DFT results

* beta-Si3N4, osmium substituting for silicon, in its lowest form at each charge: r2SCAN (remark: the supercell may bias an open shell's anisotropy; not checked against measurements) lowest principal value of the elastic dipole (positive if it expands the crystal) (charge -1, Fermi level at the valence band top) 2.0 eV, middle principal value of the elastic dipole (positive if it expands the crystal) (charge -1, Fermi level at the valence band top) 13.6 eV, highest principal value of the elastic dipole (positive if it expands the crystal) (charge -1, Fermi level at the valence band top) 22.4 eV
* a-InGaZnO (In:Ga:Zn = 4:2:3), Ga atom (with a share of the trapped electrons; neighbours O at 1.85, 1.96 and 1.98 Å; nearest metal Zn at 2.46 Å; 2.91 Å from the defect) at an O vacancy holding one H (charge -1; as H on metal; the missing O was bonded to 2 In and 1 Ga; nearest metals In at 1.9 Å, In at 2.1 Å, Ga at 2.9 Å, In at 3.1 Å and Ga at 3.2 Å): r2SCAN (remark: a learned potential made the glass; it may ionize in a larger cell; metals trap two of the electrons, and in HSE06 such forms are almost never as stable as charge +1; includes a lasting rearrangement of the glass) gain of s electrons in the atom's sphere (relative to the same atom without the defect) 0.12
* RuSi (Pm-3m, No. 221), freestanding 0.81-nm-diameter nanowire oriented along the [100] direction, 12 atoms per repeat, as Ru6Si6: r2SCAN (remark: this method missed its lab check on elements' work functions; magnetic here, unlike the bulk, perhaps spuriously) work function 4.46 eV
* low-density non-crystalline InGaZnO4 (mass density 5.53 g/cm³), O atom (neighbours Zn at 1.98 Å (which has 4 O), Zn at 1.99 Å (4 O), In at 2.08 Å (5 O), In at 2.38 Å (4 O); 3.69 Å from the defect) at an O vacancy holding one H (charge -1; as H on metal; the missing O was bonded to 3 In and 1 Zn; nearest metals In at 1.7 Å, Zn at 2.0 Å, In at 2.5 Å, In at 2.7 Å and In at 2.8 Å): LAK ΔSCF on r2SCAN geometries (remark: not checked against measurements; a learned potential made the glass; it may ionize in a larger cell; metals trap two of the electrons, and in HSE06 such forms are almost never as stable as charge +1; without the cell's charged background, about 0.2 eV higher per unit of positive charge) core-level O 1s binding-energy shift (relative to its element's mean in the defect-free film) -0.62 eV
* clean Cu(111), reaction Hf(NEtMe)4 → Hf(NEtMe)3* + NEtMe* (Hf(NEtMe)4 = tetrakis(ethylmethylamido)hafnium) at a full inhibitor layer of 3-hexyne (bound by hexyne → C6H9* + ½ H2; 2.7 per nm²), 1.48 nm² cell: r2SCAN+rVV10 (remark: an unconfirmed saddle) Bader charge of the reacting Cu atom at the transition state 0.46 e, Bader charge of the reacting Hf atom at the transition state 2.37 e, Bader charge of the reacting N atom at the transition state -1.12 e
* adsorbed CN on the (111) surface of rhodium, 1.01 nm² cell: r2SCAN+rVV10//rev-vdW-DF2 (remark: the slab's lower magnetic state isn't used) mean formation energy per adsorbate (9.9 per nm², against CH4(g), NH3(g) and H2(g)) 3.08 eV, mean formation energy per adsorbate (10.9 per nm², against CH4(g), NH3(g) and H2(g)) 3.25 eV, mean formation energy per adsorbate (12.9 per nm², against CH4(g), NH3(g) and H2(g)) 3.54 eV, mean formation energy per adsorbate (15.9 per nm², against CH4(g), NH3(g) and H2(g)) 3.99 eV
* gas-phase dissociation CH2OMe⁻ (rearranged) → HCHO + CH3⁻, parent molecule: methoxymethyl radical: ωB97M-V//ωB97X-D3(BJ) (remark: not checked against measurements) dissociation energy at 0 K 2.10 eV
* Al(CH3)3* + RhCl(CO)2* → Al(CH3)3Cl* + Rh(CO)2* on RhAl(110) (Al/Rh termination): harmonic transition-state theory on rev-vdW-DF2 (remark: this method missed its lab check on barriers) log10 of the forward rate constant in s⁻¹ (200 °C, per site at unit coverages) 9.8, log10 of the forward rate constant in s⁻¹ (300 °C, per site at unit coverages) 10.3, log10 of the forward rate constant in s⁻¹ (400 °C, per site at unit coverages) 10.7
* Cl-transfer step from adsorbed BH2Cl to the Ru(0001) surface, BH2Cl* → BH2* + Cl*: optB88-vdW//rev-vdW-DF2 (remark: not checked against measurements) reaction energy (each species adsorbed separately) -0.44 eV
* AuAl (P21/m, No. 11): PBEsol lattice constant a 6.325 Å, lattice constant b 3.3436 Å, lattice constant c 6.3974 Å
* the gas-phase dissociation Mg(NH2)(NEtMe) → Mg(NH2) + NEtMe: PBE0-D3(BJ)//ωB97X-D3(BJ) (remark: not checked against measurements) bond dissociation energy at 0 K 2.76 eV
* alpha-quartz SiO2 (P3221), F on O's site next to interstitial H, charge +1, spin 1/2, about C1 symmetry, nucleus: O with 2 Si at 1.57 to 1.62 Å, 2.25 Å from the atom with the most spin: r2SCAN on HSE06 geometries (remark: this charge is never the stable one; in a test radical the isotropic part was over 25% off the all-electron value) isotropic ¹⁷O hyperfine coupling a -50.7 MHz, axial ¹⁷O hyperfine coupling b (A∥ = a + 2b) -10.6 MHz
* bixbyite In2O3 (Ia-3, No. 206), ruthenium substituting for indium, charge +2, spin 3/2, on the In site with 6 O at a mean 2.18 Å, about S6 symmetry, nucleus: In with 6 O at 2.10 to 2.33 Å, 3.36 Å from the atom with the most spin, mean of 6 alike: DD-PBE0 on HSE06 geometries net spin on the atom (in its Voronoi cell) 0.009 electrons
* HfO2/SiO2 on (001) Si0.75Ge0.25 coherently strained to silicon, O atom (bonded to 1 P at 1.63 Å and 1 Si at 1.64 Å with an angle of 151°; bonded to the added P; at the Si0.75Ge0.25/SiO2 interface at the channel's lower face) at a Si dangling bond (backed by two Ge and one O) with P in place of the Si (charge 0; 0.3 Å into the Si0.75Ge0.25 from the Si0.75Ge0.25/SiO2 interface at the channel's lower face) in a stack: HSE06 ΔSCF (remark: atoms' shifts narrowly missed their lab check; one small model of the interface; the alloy is an ordered stand-in) core-level O 1s binding-energy shift (relative to the same atom without the defect) 0.15 eV
* V_O–N complex near the a-HfO2/a-In3GaZn2O8 interface, 0.1 Å into the amorphous HfO2 from interface 1: HSE06 (remark: one site in one model) net spin moment (charge state -1) 0.00 μB, length of the N atom's shortest bond, to Zn (charge state -1) 1.905 Å, intrinsic atomic orbital (IAO) charge of the N atom (charge state -1) -1.23 e
* decomposition of SiCl4* into SiCl3* and Cl* over Si/Ti-terminated TiSi2(131) in the C54 phase (lattice constants ordered a < b < c): harmonic transition-state theory on RPBE//rev-vdW-DF2 (remark: the reactant is unbound in this method, so this means little) log10 of the forward rate constant in s⁻¹ (200 °C) 11.2, log10 of the forward rate constant in s⁻¹ (300 °C) 11.6, log10 of the forward rate constant in s⁻¹ (400 °C) 11.8
* reaction of adsorbed MoO2Cl2 with adsorbed BH2 to form adsorbed MoO2Cl and BH2Cl on Mo(321): harmonic transition-state theory on r2SCAN+rVV10//rev-vdW-DF2 (remark: the same calculation in rev-vdW-DF2 missed its lab check on barriers; only an estimate, as no saddle converged; further bonds break past the saddle) log10 of the forward rate constant in s⁻¹ (200 °C, per site at unit coverages) -5.8, log10 of the forward rate constant in s⁻¹ (300 °C, per site at unit coverages) -2.5, log10 of the forward rate constant in s⁻¹ (400 °C, per site at unit coverages) -0.3, log10 of the backward rate constant in s⁻¹ (300 °C, per site at unit coverages) 6.7
* an adlayer of CH3O on Si-terminated IrSi(011) (axes b < a < c), 1.57 nm² cell: r2SCAN+rVV10//rev-vdW-DF2 (remark: not checked against measurements; the surface itself rearranges; at best metastable in rev-vdW-DF2; may be far too high, as forms that rebuild the surface were set aside) mean formation energy per adsorbate (10.8 per nm², against CH4(g), H2O(g) and H2(g)) 0.61 eV
* free-standing HfO2 slab (parent phase: tetragonal P42/nmc, orientation: (101), cation layers: 5), indexed on a 3.6 × 3.6 × 5.2 Å cell, with 3 HCl taken up on each face per 45 Å² cell: r2SCAN+rVV10 (remark: not checked against measurements; it may have no barrier to the lower form; only metastable) spacing between cation layers 1 and 2 (counted from the surface, mean of both faces) 3.009 Å, spacing between cation layers 2 and 3 (counted from the surface, mean of both faces) 2.960 Å
* clean (100)-oriented TiN surface, reaction [C4H9S]* + Mo(PhEt)2 → [C4H9S]Mo(PhEt)* + PhEt (Mo(PhEt)2 = bis(ethylbenzene)molybdenum) at a full inhibitor layer of butanethiol (bound by BuSH → C4H9S* + ½ H2; 5.6 per nm²), 1.78 nm² cell: rev-vdW-DF2//r2SCAN+rVV10 (remark: not checked against measurements; from a constrained structure, not a true saddle; its electronic state is in doubt; the reference layer relaxed to a lower form) activation barrier (from the adsorbed state) 6.52 eV
* wurtzite-type GaN with scandium substituted on 16.7% of the cation sites, (0001) film at -3% biaxial strain, one quasi-random Ga40Sc8N48 cell: LDA (remark: the same calculation in r2SCAN+rVV10 missed its lab check) optical permittivity perpendicular to c 5.80, optical permittivity along c 6.12
* Si(100)-(2×1), with one H on each dimer atom, reaction Si-H* + HfCp2Cl2 → Si-Hf(C5H5)Cl2* + CpH (HfCp2Cl2 = dichlorobis(cyclopentadienyl)hafnium), 1.18 nm² cell, gas at 10 Pa: transition-state theory on rev-vdW-DF2//r2SCAN+rVV10 (remark: this method missed its lab check on sticking probabilities; with estimated vibrations) log10 of the rate constant of the reaction from the adsorbed state in s⁻¹ (250 °C) -6.9
* rutile TiO2, (100) film at -0.5% biaxial strain, space group Pnnm, the ideal rutile cell's axes: PBEsol on r2SCAN+rVV10 geometries (remark: not checked against measurements) mean Born effective charge of Ti along a 6.32 e, mean Born effective charge of Ti along b 6.21 e, mean Born effective charge of Ti along c 7.65 e, mean Born effective charge of O along a -3.16 e, mean Born effective charge of O along b -3.10 e, mean Born effective charge of O along c -3.83 e
* a-InGaZnO (In:Ga:Zn = 2:1:1), O atom (bonded to 1 In and 2 Ga; 2.91 Å from the defect) at interstitial H (charge -1; as a hydroxyl; nearest metals In at 2.8 Å, In at 2.8 Å, In at 2.9 Å, In at 3.0 Å and In at 3.1 Å): r2SCAN (remark: not checked against measurements; a learned potential made the glass; it may ionize in a larger cell; metals trap two of the electrons, and in HSE06 such forms are almost never as stable as charge +1; includes a lasting rearrangement of the glass; without the cell's charged background, about 0.2 eV higher per unit of positive charge; with the core hole its sign may differ) initial-state O 1s binding-energy shift (relative to its element's mean in the defect-free film) -0.16 eV, initial-state O 1s binding-energy shift (relative to the same atom without the defect) 0.06 eV